NiSi2 (nickel disilicide) (Cmce)
functional: r2SCAN meta-GGA
Δa/a (%) per 1% ΔV/V: 0.37
percentage b-axis strain at 1% volumetric strain: 0.31
axial strain ε_c (%) at a volume strain of 1%: 0.32

MgInAlS4 (I-4)
functional: r2SCAN meta-GGA
ε(0): 7.4

MgGeN2 (magnesium germanium nitride) (I-42d)
functional: r2SCAN meta-GGA
remark: signs depend on the cell's orientation
SHG coefficient d14: 3.92 pm/V

SrCaMgAsP (Cmc21), 600 K
functional: r2SCAN+rVV10
lattice thermal conductivity along the a axis within a single 100 nm grain: 1.4 W/m-K
lattice thermal conductivity along the b axis within a single 100 nm grain: 0.90 W/m-K
κ_L ∥ c (within one 100 nm grain): 1.1 W/m-K